DFT results

r2SCAN gives Al1 La1 Si1 (space group I4$_1$md, tetragonal) a ΔE$_f$ of -0.74 eV per atom.